Relaxed structures from a DFT study of interstitial Pd inside the layer in free-standing monolayer 2H-MoSe2

They can include metastable forms and reference structures, such as a clean host or a free molecule. Learned potentials proposed many of the starting structures, and made any amorphous part.

A slab (Mo36PdSe72, charge -2), relaxed in HSE06:
109
Lattice="19.6876 0 0 -9.8438 17.05 0 0 0 19" pbc="T T F"
Se -7.81 15.746 7.568
Se -0.101 2.328 7.831
Se -4.678 15.99 7.824
Se 3.293 1.916 7.896
Se 1.639 4.958 7.938
Se -6.445 13.121 7.91
Se 9.809 13.2 7.921
Se 6.602 1.885 7.955
Se 9.873 1.889 8.022
Se 8.211 4.735 8.008
Se 11.499 4.726 8.047
Se 4.915 4.778 7.972
Se -1.691 4.995 7.984
Se 6.56 7.581 8.008
Se 9.846 7.561 8.02
Se 13.133 7.563 8.049
Se -0.003 7.686 8.035
Se 3.286 7.655 8.005
Se -4.888 10.389 8.013
Se -1.623 10.43 8.034
Se 1.63 10.442 8.025
Se 4.899 10.415 8.01
Se 8.177 10.39 7.998
Se 11.496 10.379 8.002
Se -3.197 13.199 7.982
Se 0.018 13.243 8.021
Se 3.23 13.218 8.025
Se 6.482 13.213 7.991
Se 4.748 16.006 7.959
Se 8.054 16.016 7.977
Se -1.562 16.072 7.985
Se 1.62 16.084 8.037
Se 16.496 1.82 8.145
Se 13.154 1.886 8.062
Se 14.779 4.727 8.075
Se -3.301 7.649 8.056
Pd 1.11 0.569 8.812
Mo -6.316 16.892 9.395
Mo 11.554 14.07 9.462
Mo 18.438 0.77 9.633
Mo 4.928 2.838 9.56
Mo 8.21 2.83 9.641
Mo 1.653 3.102 9.555
Mo 6.556 5.683 9.643
Mo 3.274 5.769 9.636
Mo -6.519 11.328 9.64
Mo 9.835 11.347 9.616
Mo 8.157 14.104 9.605
Mo -4.844 14.171 9.572
Mo -3.222 17.002 9.593
Mo 11.494 2.828 9.693
Mo 14.78 2.828 9.721
Mo -1.642 3.253 9.704
Mo 9.84 5.674 9.673
Mo 13.13 5.677 9.705
Mo -3.307 5.789 9.72
Mo -0.004 5.817 9.68
Mo 4.926 8.542 9.666
Mo 8.199 8.511 9.659
Mo 11.48 8.507 9.672
Mo -4.932 8.552 9.703
Mo -1.643 8.58 9.708
Mo 1.653 8.581 9.685
Mo 3.264 11.348 9.684
Mo 6.529 11.343 9.654
Mo -3.262 11.354 9.676
Mo 0.004 11.377 9.693
Mo -1.61 14.191 9.659
Mo 1.622 14.185 9.691
Mo 4.838 14.162 9.677
Mo 6.277 16.797 9.684
Mo 0.002 17.041 9.675
Mo 3.236 17.017 9.702
Se -8.211 16.113 10.892
Se 3.249 1.799 11.076
Se 6.526 1.873 11.241
Se -6.552 13.277 11.213
Se 9.903 13.283 11.199
Se -4.888 16.062 11.225
Se 16.502 1.815 11.267
Se 9.823 1.893 11.32
Se 0.012 2.17 11.275
Se 4.901 4.7 11.254
Se 8.179 4.718 11.298
Se 11.47 4.729 11.337
Se 1.669 4.843 11.314
Se 3.302 7.611 11.322
Se 6.562 7.562 11.306
Se 9.831 7.571 11.319
Se 13.106 7.584 11.344
Se -4.925 10.448 11.341
Se 4.925 10.412 11.328
Se 8.208 10.42 11.29
Se 11.477 10.431 11.286
Se 3.243 13.215 11.346
Se 6.545 13.226 11.301
Se -3.277 13.265 11.293
Se -0.012 13.262 11.346
Se 8.127 16.016 11.273
Se -1.648 16.095 11.303
Se 1.594 16.086 11.346
Se 13.132 1.882 11.353
Se 14.766 4.733 11.361
Se -1.655 4.975 11.432
Se -3.304 7.663 11.373
Se 0.022 7.666 11.351
Se 1.64 10.438 11.353
Se -1.639 10.456 11.357
Se 4.764 15.992 11.423

A slab (Mo36PdSe72, charge -2, net moment 2 μB), relaxed in HSE06:
109
Lattice="19.6876 0 0 -9.8438 17.05 0 0 0 19" pbc="T T F"
Se -7.841 15.736 7.567
Se -0.142 2.396 7.832
Se -4.7 15.991 7.831
Se 3.272 1.916 7.887
Se 1.641 4.983 7.932
Se -6.451 13.121 7.923
Se 9.799 13.184 7.935
Se 4.739 15.985 7.95
Se 6.595 1.886 7.965
Se 9.875 1.887 8.029
Se 8.224 4.732 8.019
Se 4.925 4.771 7.98
Se -1.693 5.049 7.981
Se 6.57 7.575 8.018
Se 9.859 7.554 8.038
Se -0.005 7.71 8.044
Se 3.292 7.654 8.015
Se -4.896 10.401 8.035
Se -1.63 10.447 8.045
Se 1.627 10.445 8.033
Se 4.9 10.405 8.017
Se 8.187 10.379 8.014
Se 11.503 10.375 8.023
Se -3.21 13.205 7.997
Se 0.004 13.243 8.026
Se 3.221 13.21 8.03
Se 6.473 13.193 7.983
Se 8.074 16.011 8.005
Se -1.578 16.074 7.996
Se 1.602 16.071 8.033
Se 16.514 1.808 8.128
Se 13.159 1.865 8.065
Se 11.519 4.719 8.061
Se 14.805 4.733 8.094
Se 13.141 7.561 8.068
Se -3.304 7.687 8.061
Pd 1.167 0.657 8.739
Mo -6.318 16.887 9.419
Mo 1.636 3.137 9.549
Mo 11.552 14.064 9.474
Mo 18.423 0.797 9.63
Mo 4.926 2.839 9.578
Mo 3.285 5.762 9.642
Mo 9.841 11.335 9.635
Mo 8.132 14.07 9.611
Mo -4.855 14.18 9.589
Mo -3.238 17.008 9.606
Mo 8.209 2.826 9.65
Mo 11.501 2.816 9.699
Mo 14.788 2.808 9.719
Mo -1.66 3.301 9.691
Mo 6.563 5.677 9.652
Mo 9.853 5.664 9.687
Mo 13.144 5.675 9.719
Mo -3.273 5.841 9.728
Mo 0.007 5.836 9.682
Mo 4.933 8.535 9.675
Mo 8.205 8.501 9.674
Mo 11.487 8.504 9.693
Mo -4.932 8.566 9.724
Mo -1.648 8.603 9.72
Mo 1.655 8.586 9.694
Mo -6.524 11.336 9.666
Mo 3.263 11.342 9.69
Mo 6.529 11.332 9.661
Mo -3.268 11.365 9.694
Mo 0 11.383 9.703
Mo 4.84 14.148 9.676
Mo -1.62 14.194 9.67
Mo 1.607 14.182 9.694
Mo 6.263 16.791 9.672
Mo -0.005 17.038 9.679
Mo 3.225 16.973 9.697
Se -8.31 16.185 10.767
Se 3.223 1.816 11.084
Se -6.558 13.288 11.241
Se 9.886 13.278 11.216
Se -4.892 16.066 11.248
Se 16.548 1.788 11.259
Se 6.524 1.874 11.252
Se 9.829 1.888 11.326
Se 13.144 1.854 11.349
Se -0.002 2.211 11.262
Se 4.907 4.699 11.265
Se 8.189 4.712 11.309
Se 11.49 4.714 11.346
Se 1.67 4.855 11.323
Se 3.306 7.608 11.328
Se 6.567 7.554 11.319
Se 9.839 7.56 11.335
Se 4.924 10.404 11.335
Se 8.207 10.411 11.302
Se 11.479 10.426 11.31
Se 3.237 13.213 11.345
Se 6.53 13.21 11.315
Se -3.283 13.274 11.31
Se 8.114 16.004 11.253
Se -1.654 16.1 11.311
Se 14.8 4.727 11.356
Se -1.647 5.003 11.433
Se 13.115 7.577 11.362
Se -3.299 7.691 11.396
Se 0.023 7.681 11.359
Se 1.641 10.441 11.362
Se -4.927 10.458 11.363
Se -1.639 10.472 11.373
Se -0.019 13.265 11.356
Se 4.761 15.978 11.416
Se 1.584 16.076 11.351

A slab (Mo36PdSe72, charge -2), relaxed in HSE06:
109
Lattice="19.6876 0 0 -9.8438 17.05 0 0 0 19" pbc="T T F"
Se -7.833 15.734 7.564
Se -0.137 2.394 7.837
Se -4.698 15.992 7.834
Se 3.274 1.913 7.888
Se 1.643 4.981 7.936
Se -6.448 13.119 7.924
Se 9.796 13.195 7.939
Se 6.597 1.888 7.965
Se 9.876 1.888 8.031
Se 8.224 4.733 8.019
Se 4.926 4.772 7.98
Se -1.692 5.042 7.986
Se 6.57 7.578 8.017
Se 9.859 7.556 8.038
Se -0.004 7.707 8.046
Se 3.292 7.656 8.015
Se -4.894 10.399 8.034
Se -1.63 10.445 8.046
Se 1.627 10.445 8.034
Se 4.9 10.408 8.018
Se 8.187 10.383 8.014
Se 11.501 10.378 8.022
Se -3.209 13.204 7.997
Se 0.003 13.243 8.028
Se 3.219 13.211 8.033
Se 6.472 13.198 7.988
Se 4.733 15.989 7.957
Se 8.06 16.016 8.005
Se -1.578 16.075 7.997
Se 1.599 16.071 8.035
Se 16.514 1.809 8.137
Se 13.16 1.866 8.071
Se 11.519 4.72 8.062
Se 14.805 4.733 8.095
Se 13.141 7.562 8.069
Se -3.302 7.682 8.063
Pd 1.162 0.65 8.741
Mo -6.323 16.887 9.416
Mo 11.56 14.069 9.475
Mo 18.429 0.786 9.641
Mo 4.927 2.839 9.577
Mo 1.638 3.133 9.552
Mo 3.287 5.764 9.643
Mo 9.84 11.341 9.635
Mo 8.125 14.084 9.617
Mo -4.853 14.178 9.589
Mo -3.238 17.011 9.606
Mo 8.21 2.828 9.651
Mo 11.5 2.818 9.701
Mo 14.791 2.813 9.724
Mo -1.658 3.294 9.697
Mo 6.564 5.679 9.652
Mo 9.854 5.667 9.687
Mo 13.144 5.676 9.721
Mo -3.273 5.837 9.731
Mo 0.008 5.834 9.685
Mo 4.934 8.536 9.675
Mo 8.205 8.504 9.674
Mo 11.487 8.507 9.692
Mo -4.931 8.564 9.724
Mo -1.648 8.601 9.722
Mo 1.655 8.586 9.694
Mo -6.524 11.334 9.666
Mo 3.262 11.343 9.691
Mo 6.529 11.334 9.663
Mo -3.268 11.365 9.694
Mo -0.001 11.382 9.704
Mo 4.837 14.149 9.68
Mo -1.622 14.194 9.671
Mo 1.604 14.183 9.697
Mo 6.259 16.795 9.68
Mo -0.007 17.039 9.681
Mo 3.219 16.972 9.702
Se -8.295 16.176 10.785
Se 3.225 1.814 11.083
Se -6.554 13.285 11.242
Se 9.886 13.285 11.215
Se -4.893 16.068 11.246
Se 16.546 1.792 11.264
Se 6.524 1.877 11.253
Se 9.828 1.89 11.328
Se 0.002 2.21 11.267
Se 4.908 4.7 11.265
Se 8.189 4.714 11.309
Se 11.489 4.717 11.348
Se 1.674 4.856 11.324
Se 3.307 7.61 11.328
Se 6.568 7.557 11.318
Se 9.839 7.563 11.334
Se 4.924 10.405 11.336
Se 8.208 10.415 11.303
Se 11.478 10.429 11.31
Se 3.235 13.212 11.348
Se 6.527 13.211 11.318
Se -3.283 13.274 11.311
Se 8.1 16.006 11.269
Se -1.657 16.1 11.312
Se 13.143 1.856 11.352
Se 14.798 4.73 11.361
Se -1.646 5 11.436
Se 13.114 7.579 11.362
Se -3.298 7.689 11.397
Se 0.023 7.68 11.36
Se 1.639 10.441 11.363
Se -4.926 10.457 11.363
Se -1.639 10.47 11.373
Se -0.021 13.265 11.357
Se 4.753 15.979 11.421
Se 1.578 16.075 11.355

A slab (Mo36PdSe72), relaxed in r2SCAN+rVV10:
109
Lattice="19.822 0 0 -9.911 17.1663 0 0 0 19" pbc="T T F"
Se 3.297 1.903 7.198
Se 6.601 1.908 7.166
Se 9.911 1.909 7.154
Se 13.221 1.908 7.166
Se 16.526 1.903 7.198
Se -1.65 4.758 7.179
Se 1.65 4.758 7.179
Se 4.953 4.762 7.167
Se 8.258 4.768 7.155
Se 11.564 4.768 7.155
Se 14.869 4.762 7.167
Se -3.304 7.627 7.154
Se 0 7.622 7.16
Se 3.304 7.627 7.154
Se 6.609 7.628 7.155
Se 9.911 7.63 7.155
Se 13.213 7.628 7.155
Se -4.958 10.491 7.155
Se -1.653 10.49 7.15
Se 1.653 10.49 7.15
Se 4.958 10.491 7.155
Se 8.263 10.495 7.167
Se 11.559 10.495 7.167
Se -6.615 13.358 7.18
Se -3.31 13.355 7.16
Se 0 13.352 7.15
Se 3.31 13.355 7.159
Se 6.615 13.357 7.179
Se 9.911 13.359 7.198
Se -4.965 16.216 7.179
Se -1.654 16.213 7.154
Se 1.654 16.213 7.154
Se 4.965 16.216 7.179
Se 0 1.87 7.274
Se -8.291 16.231 7.274
Se 8.291 16.231 7.274
Mo 6.616 -0.001 8.822
Mo 9.911 -0.001 8.81
Mo 13.206 -0.001 8.822
Mo 4.96 2.863 8.836
Mo 8.261 2.862 8.815
Mo 11.561 2.862 8.815
Mo 14.863 2.863 8.836
Mo -3.307 5.73 8.822
Mo 0 5.727 8.832
Mo 3.307 5.73 8.822
Mo 6.609 5.723 8.815
Mo 9.911 5.722 8.811
Mo 13.213 5.723 8.815
Mo -4.955 8.583 8.81
Mo -1.652 8.585 8.811
Mo 1.652 8.585 8.811
Mo 4.955 8.583 8.81
Mo 8.259 8.581 8.815
Mo 11.563 8.581 8.815
Mo -6.602 11.437 8.822
Mo -3.302 11.442 8.811
Mo 0 11.444 8.806
Mo 3.302 11.442 8.811
Mo 6.602 11.437 8.822
Mo 9.911 11.439 8.837
Mo -4.951 14.302 8.832
Mo -1.649 14.304 8.811
Mo 1.65 14.304 8.81
Mo 4.951 14.302 8.832
Mo 3.33 0.005 8.867
Mo 16.492 0.005 8.866
Mo 1.67 2.881 8.867
Mo 18.152 2.881 8.867
Mo 8.251 14.279 8.867
Mo 11.571 14.279 8.867
Mo 0 0 8.974
Se 3.324 1.919 10.515
Se 6.621 1.908 10.48
Se 9.911 1.906 10.47
Se 13.201 1.908 10.48
Se 16.498 1.919 10.515
Se -1.665 4.807 10.498
Se 1.666 4.807 10.498
Se 4.963 4.779 10.48
Se 8.262 4.77 10.47
Se 11.56 4.77 10.47
Se 14.859 4.779 10.48
Se -3.306 7.64 10.472
Se 0 7.643 10.474
Se 3.306 7.64 10.472
Se 6.606 7.63 10.47
Se 9.911 7.626 10.47
Se 13.216 7.63 10.47
Se -4.947 10.483 10.472
Se -1.649 10.492 10.466
Se 1.649 10.492 10.466
Se 4.947 10.483 10.472
Se 8.253 10.478 10.481
Se 11.569 10.478 10.481
Se -6.581 13.32 10.498
Se -3.291 13.344 10.474
Se 0 13.348 10.466
Se 3.291 13.344 10.474
Se 6.581 13.32 10.499
Se 9.911 13.328 10.515
Se -4.915 16.205 10.498
Se -1.641 16.209 10.472
Se 1.641 16.209 10.472
Se 4.915 16.205 10.498
Se 0 2.06 10.584
Se -8.127 16.136 10.584
Se 8.127 16.136 10.584
Pd 0 -0.001 11.85

A slab (Mo36PdSe72), relaxed in HSE06:
109
Lattice="19.6876 0 0 -9.8438 17.05 0 0 0 19" pbc="T T F"
Se 6.558 1.895 7.139
Se 9.844 1.895 7.129
Se 13.131 1.895 7.139
Se 4.92 4.731 7.139
Se 8.203 4.735 7.129
Se 11.485 4.735 7.129
Se 14.768 4.731 7.139
Se -3.281 7.576 7.129
Se 0 7.571 7.134
Se 3.281 7.576 7.129
Se 6.564 7.576 7.128
Se 9.844 7.578 7.129
Se 13.124 7.577 7.129
Se -4.924 10.42 7.129
Se -1.641 10.419 7.126
Se 1.641 10.419 7.126
Se 4.923 10.42 7.129
Se 8.207 10.423 7.138
Se 11.481 10.423 7.139
Se -3.286 13.264 7.134
Se 0 13.261 7.126
Se 3.286 13.264 7.134
Se -1.642 16.103 7.129
Se 1.643 16.103 7.129
Se 0 1.856 7.24
Se 3.275 1.891 7.167
Se 16.413 1.89 7.167
Se -1.64 4.726 7.15
Se 1.64 4.726 7.151
Se -6.57 13.266 7.151
Se 6.57 13.266 7.151
Se 9.844 13.268 7.167
Se -8.236 16.121 7.24
Se -4.931 16.106 7.152
Se 4.931 16.106 7.152
Se 8.236 16.121 7.241
Mo 3.304 0.005 8.828
Mo 6.571 -0.001 8.788
Mo 9.844 -0.001 8.778
Mo 13.117 -0.001 8.788
Mo 16.384 0.005 8.829
Mo 4.927 2.843 8.8
Mo 8.205 2.842 8.781
Mo 11.483 2.842 8.781
Mo 14.762 2.844 8.8
Mo 1.658 2.859 8.828
Mo 18.031 2.86 8.828
Mo -3.284 5.691 8.788
Mo 0 5.687 8.796
Mo 3.285 5.69 8.788
Mo 6.565 5.684 8.781
Mo 9.844 5.683 8.778
Mo 13.123 5.684 8.781
Mo -4.922 8.525 8.778
Mo -1.641 8.527 8.778
Mo 1.641 8.527 8.778
Mo 4.922 8.524 8.777
Mo 8.203 8.522 8.781
Mo 11.484 8.523 8.781
Mo -6.558 11.36 8.788
Mo -3.28 11.365 8.779
Mo 0 11.366 8.775
Mo 3.279 11.365 8.778
Mo 6.558 11.36 8.788
Mo 9.843 11.361 8.8
Mo -4.918 14.205 8.797
Mo -1.638 14.207 8.779
Mo 1.639 14.208 8.779
Mo 4.918 14.205 8.797
Mo 8.195 14.184 8.828
Mo 11.492 14.185 8.828
Mo 0 -0.001 8.937
Se 6.575 1.895 10.439
Se 9.844 1.893 10.43
Se 13.113 1.895 10.439
Se 4.929 4.746 10.438
Se 8.206 4.737 10.43
Se 11.482 4.737 10.43
Se 14.759 4.746 10.438
Se -3.283 7.587 10.432
Se 0 7.589 10.433
Se 3.283 7.587 10.431
Se 6.562 7.578 10.429
Se 9.844 7.574 10.429
Se 13.125 7.578 10.429
Se -4.915 10.412 10.432
Se -1.639 10.42 10.427
Se 1.638 10.42 10.427
Se 4.914 10.412 10.431
Se 8.198 10.407 10.438
Se 11.49 10.408 10.438
Se -3.27 13.255 10.434
Se 0 13.258 10.428
Se 3.271 13.254 10.434
Se -1.631 16.099 10.432
Se 1.632 16.099 10.432
Se 3.301 1.906 10.469
Se 16.387 1.906 10.47
Se 0 2.035 10.53
Se -1.653 4.771 10.455
Se 1.653 4.77 10.455
Se -6.539 13.232 10.456
Se 6.539 13.232 10.455
Se 9.844 13.238 10.469
Se -8.082 16.032 10.531
Se 8.082 16.031 10.531
Se -4.886 16.096 10.455
Se 4.886 16.096 10.455
Pd 0 0.001 11.874

A slab (Mo36PdSe72), relaxed in HSE06:
109
Lattice="19.6876 0 0 -9.8438 17.05 0 0 0 19" pbc="T T F"
Se 0.128 2.227 7.364
Se 7.98 15.829 7.362
Se 16.548 1.815 7.519
Se 9.82 1.899 7.546
Se 13.132 1.878 7.486
Se 11.475 4.744 7.529
Se 14.785 4.742 7.486
Se -1.614 4.908 7.465
Se -3.286 7.638 7.532
Se 13.112 7.6 7.546
Se 4.787 15.997 7.464
Se 1.588 16.081 7.531
Se 6.533 1.907 7.628
Se 8.192 4.742 7.592
Se 1.702 4.812 7.626
Se 0.028 7.64 7.568
Se 3.305 7.592 7.622
Se 6.568 7.577 7.628
Se 9.835 7.588 7.592
Se 1.639 10.422 7.587
Se 4.923 10.396 7.622
Se 11.461 10.443 7.628
Se -4.945 10.461 7.576
Se -1.651 10.451 7.565
Se 3.243 13.209 7.568
Se 6.53 13.174 7.625
Se -3.32 13.286 7.605
Se -0.03 13.258 7.565
Se -1.687 16.105 7.576
Se 4.926 4.72 7.654
Se 8.221 10.427 7.654
Se -6.632 13.34 7.749
Se -5.024 16.128 7.749
Se 3.286 1.82 7.763
Se 9.913 13.297 7.762
Se -8.422 16.231 7.946
Mo 18.857 0.48 8.751
Mo 14.802 2.823 9.106
Mo -1.55 3.068 9.112
Mo 6.413 16.861 9.112
Mo 9.831 0.001 9.195
Mo 8.217 2.847 9.239
Mo 11.505 2.833 9.16
Mo -3.279 5.722 9.154
Mo 9.858 5.678 9.219
Mo 13.144 5.673 9.16
Mo -0.005 5.762 9.218
Mo -4.927 8.539 9.196
Mo 11.489 8.514 9.239
Mo -1.642 8.556 9.206
Mo -3.283 11.375 9.233
Mo -0.01 11.375 9.226
Mo -1.647 14.209 9.233
Mo 1.615 14.197 9.205
Mo 4.853 14.177 9.217
Mo 3.25 17.032 9.153
Mo 6.588 0.014 9.276
Mo 4.94 2.847 9.334
Mo 1.674 2.932 9.289
Mo 3.304 5.725 9.293
Mo 6.578 5.684 9.276
Mo 4.927 8.525 9.283
Mo 8.213 8.515 9.275
Mo 1.645 8.551 9.252
Mo 6.54 11.33 9.293
Mo 13.128 11.341 9.276
Mo 3.263 11.353 9.251
Mo 9.85 11.352 9.333
Mo 8.144 14.139 9.288
Mo -4.892 14.193 9.334
Mo -8.178 14.226 9.535
Mo -6.565 17.023 9.536
Pd -9.351 16.769 10.575
Se 16.48 1.854 10.665
Se 9.893 1.896 10.844
Se 13.178 1.897 10.779
Se 11.528 4.713 10.824
Se 14.792 4.692 10.779
Se 13.15 7.538 10.844
Se -3.293 7.586 10.833
Se 1.63 16.112 10.833
Se 6.621 1.905 10.936
Se -0.045 2.083 10.881
Se 8.245 4.732 10.895
Se -1.671 4.833 10.86
Se 1.627 4.831 10.921
Se 9.871 7.547 10.895
Se -0.018 7.626 10.883
Se 3.275 7.614 10.934
Se 6.577 7.572 10.929
Se -4.897 10.383 10.887
Se -1.644 10.422 10.875
Se 1.616 10.436 10.9
Se 4.89 10.41 10.934
Se 11.507 10.368 10.936
Se -3.225 13.231 10.925
Se 6.476 13.229 10.921
Se -0.002 13.266 10.875
Se 3.232 13.256 10.883
Se -1.595 16.103 10.887
Se 4.824 16.083 10.859
Se 8.019 16.052 10.881
Se 3.288 1.972 11.021
Se 4.947 4.768 10.951
Se 8.19 10.386 10.951
Se -6.457 13.131 10.997
Se 9.782 13.22 11.02
Se -4.755 16.08 10.997
Se -7.579 15.744 11.638

A slab (Mo36PdSe72, charge -1, net moment 1 μB), relaxed in HSE06:
109
Lattice="19.6876 0 0 -9.8438 17.05 0 0 0 19" pbc="T T F"
Se -7.816 15.726 7.564
Se -0.133 2.374 7.818
Se -4.687 15.988 7.835
Se 3.277 1.911 7.888
Se 1.637 4.971 7.944
Se -6.441 13.113 7.923
Se 9.799 13.19 7.932
Se 6.596 1.889 7.966
Se 9.871 1.894 8.029
Se 8.213 4.738 8.018
Se 4.92 4.772 7.981
Se -1.697 5.017 7.991
Se 6.563 7.581 8.019
Se 9.848 7.563 8.036
Se -0.006 7.696 8.046
Se 3.289 7.652 8.019
Se -4.892 10.39 8.035
Se 1.63 10.441 8.038
Se 4.901 10.412 8.02
Se 8.182 10.387 8.013
Se 11.498 10.379 8.022
Se -3.2 13.198 7.999
Se 0.014 13.245 8.032
Se 3.227 13.216 8.031
Se 6.481 13.209 7.996
Se 4.75 16.005 7.956
Se 8.071 16.025 7.981
Se -1.568 16.075 7.998
Se 1.618 16.087 8.042
Se 16.497 1.823 8.14
Se 13.153 1.893 8.065
Se 11.498 4.731 8.058
Se 14.774 4.735 8.083
Se 13.131 7.566 8.066
Se -3.308 7.656 8.073
Se -1.627 10.433 8.05
Pd 1.163 0.63 8.74
Mo -6.315 16.884 9.416
Mo 11.557 14.063 9.47
Mo 18.443 0.775 9.632
Mo 4.925 2.839 9.578
Mo 1.633 3.114 9.555
Mo 3.283 5.757 9.647
Mo 9.837 11.343 9.635
Mo 8.149 14.105 9.614
Mo -4.847 14.174 9.589
Mo -3.23 17.012 9.607
Mo 8.207 2.833 9.651
Mo 11.494 2.832 9.7
Mo 14.784 2.831 9.722
Mo -1.638 3.262 9.698
Mo 6.556 5.681 9.654
Mo 9.84 5.674 9.687
Mo 13.128 5.677 9.72
Mo -3.313 5.788 9.732
Mo -0.004 5.825 9.689
Mo 4.93 8.539 9.678
Mo 8.199 8.509 9.675
Mo 11.479 8.508 9.692
Mo -4.936 8.554 9.725
Mo -1.645 8.581 9.724
Mo 1.652 8.579 9.698
Mo -6.522 11.329 9.665
Mo 3.266 11.349 9.694
Mo 6.533 11.342 9.665
Mo -3.265 11.355 9.696
Mo 0.004 11.378 9.707
Mo -1.613 14.195 9.672
Mo 1.622 14.189 9.698
Mo 4.838 14.164 9.681
Mo 6.286 16.795 9.677
Mo 0.001 17.047 9.681
Mo 3.241 17.023 9.701
Se -8.289 16.174 10.781
Se 3.231 1.809 11.087
Se -6.552 13.282 11.238
Se 9.891 13.285 11.217
Se -4.884 16.064 11.246
Se 16.52 1.812 11.266
Se 6.525 1.877 11.254
Se 9.824 1.896 11.329
Se 0.008 2.183 11.28
Se 4.905 4.698 11.269
Se 8.18 4.718 11.312
Se 1.667 4.844 11.324
Se 3.305 7.606 11.332
Se 6.563 7.56 11.321
Se 9.83 7.569 11.337
Se 4.926 10.411 11.339
Se 8.206 10.419 11.306
Se 11.476 10.429 11.309
Se 6.539 13.226 11.311
Se -3.275 13.268 11.311
Se 8.118 16.022 11.283
Se -1.647 16.101 11.313
Se 1.598 16.092 11.348
Se 13.137 1.883 11.353
Se 11.469 4.728 11.35
Se 14.765 4.729 11.37
Se -1.655 4.974 11.436
Se 13.104 7.582 11.364
Se -3.306 7.662 11.39
Se 0.022 7.669 11.367
Se -4.925 10.448 11.364
Se 1.643 10.439 11.364
Se -1.637 10.459 11.374
Se 3.244 13.219 11.353
Se -0.01 13.267 11.357
Se 4.77 15.998 11.42

A slab (Mo36PdSe72, charge -1, net moment 1 μB), relaxed in HSE06:
109
Lattice="19.6876 0 0 -9.8438 17.05 0 0 0 19" pbc="T T F"
Se 6.557 1.898 7.139
Se 9.843 1.9 7.13
Se 13.128 1.899 7.141
Se 4.92 4.736 7.139
Se 8.201 4.74 7.13
Se 11.484 4.739 7.131
Se 14.767 4.736 7.141
Se -3.283 7.58 7.13
Se -0.001 7.576 7.134
Se 3.279 7.581 7.129
Se 6.563 7.58 7.129
Se 9.843 7.583 7.131
Se 13.122 7.581 7.13
Se -4.924 10.424 7.13
Se -1.643 10.423 7.127
Se 1.64 10.423 7.126
Se 4.922 10.425 7.13
Se 8.204 10.427 7.14
Se 11.48 10.427 7.141
Se -3.287 13.267 7.135
Se -0.001 13.266 7.127
Se 3.284 13.268 7.135
Se -1.643 16.107 7.129
Se 1.641 16.106 7.13
Se -0.001 1.864 7.239
Se 3.274 1.895 7.166
Se 16.411 1.894 7.167
Se -1.642 4.731 7.152
Se 1.639 4.731 7.15
Se -6.571 13.269 7.151
Se 6.569 13.269 7.152
Se 9.843 13.272 7.167
Se -8.234 16.122 7.239
Se -4.93 16.11 7.151
Se 4.929 16.111 7.152
Se 8.231 16.124 7.24
Mo 3.306 0.011 8.825
Mo 6.57 0.002 8.786
Mo 9.843 0.004 8.776
Mo 13.115 0.002 8.786
Mo 16.379 0.01 8.826
Mo 4.925 2.848 8.797
Mo 8.204 2.847 8.779
Mo 11.481 2.847 8.78
Mo 14.761 2.848 8.799
Mo 1.658 2.865 8.825
Mo 18.027 2.864 8.826
Mo -3.286 5.696 8.786
Mo -0.001 5.692 8.794
Mo 3.283 5.696 8.785
Mo 6.563 5.688 8.779
Mo 9.843 5.687 8.777
Mo 13.122 5.688 8.78
Mo -4.923 8.529 8.776
Mo -1.643 8.531 8.777
Mo 1.64 8.531 8.776
Mo 4.92 8.529 8.776
Mo 8.202 8.526 8.78
Mo 11.483 8.526 8.78
Mo -6.558 11.363 8.786
Mo -3.281 11.369 8.777
Mo -0.001 11.37 8.773
Mo 3.278 11.369 8.777
Mo 6.555 11.363 8.786
Mo 9.842 11.366 8.799
Mo -4.919 14.209 8.795
Mo -1.639 14.212 8.777
Mo 1.637 14.212 8.777
Mo 4.916 14.21 8.795
Mo 8.195 14.187 8.826
Mo 11.491 14.186 8.826
Mo -0.001 0.004 8.928
Se 6.574 1.898 10.434
Se 9.843 1.898 10.425
Se 13.111 1.899 10.435
Se 8.203 4.741 10.426
Se 11.481 4.741 10.426
Se 1.653 4.774 10.45
Se 4.928 4.751 10.433
Se 14.758 4.751 10.435
Se -3.284 7.591 10.428
Se -0.001 7.595 10.429
Se 3.281 7.592 10.427
Se 6.561 7.581 10.425
Se 9.843 7.579 10.426
Se 13.124 7.582 10.426
Se -4.915 10.417 10.428
Se -1.64 10.425 10.423
Se 1.637 10.424 10.423
Se 4.913 10.417 10.428
Se 8.195 10.412 10.435
Se 11.489 10.412 10.435
Se -3.271 13.258 10.429
Se -0.001 13.263 10.423
Se 3.268 13.259 10.429
Se -4.886 16.101 10.45
Se -1.633 16.103 10.427
Se 1.63 16.102 10.428
Se 3.299 1.91 10.464
Se 16.386 1.909 10.466
Se 0 2.036 10.522
Se -1.655 4.775 10.45
Se -6.54 13.237 10.451
Se 6.538 13.236 10.451
Se 9.843 13.243 10.466
Se -8.085 16.038 10.522
Se 8.083 16.038 10.523
Se 4.885 16.101 10.451
Pd -0.001 0.004 11.874
